DFT results

SrVF5 (space group C2/c)
functional: HSE
largest magnitude of the magnetisation integrated over one V-centred atomic sphere: 1.51 μ_B

ZrNbTe4 (space group P2/m, no. 10)
functional: HSE
largest magnitude of the magnetisation integrated over one Nb-centred atomic sphere: 0.70 μ_B

Ba2CoF6 (space group Cmce, no. 64)
functional: HSE
largest magnitude of the magnetisation integrated over one Co-centred atomic sphere: 2.65 μ_B

Li4FeHfO6 (space group C2)
functional: HSE
largest magnitude of the magnetisation integrated over one Fe-centred atomic sphere: 3.32 μ_B